Simulation summary

| crystal | symmetry | functional | result |
|---|---|---|---|
| CuGaAl | F-43m | HSE06 hybrid DFT | calculated bandgap energy 0.00 eV |
| Ag₂Ga₂TeS₃ | C2 | r2SCAN meta-GGA | average electron effective mass 0.15 m0 |